DFT results

BiAl(BO3)2 (R-3)
functional: derived from a symmetry test for piezoelectricity
clamped piezoelectric film sensing FoM: 0.0 GV/m

B2BaO7Sb2 (Pnma)
functional: derived from a symmetry test for piezoelectricity
clamped piezoelectric film sensing FoM: 0.0 GV/m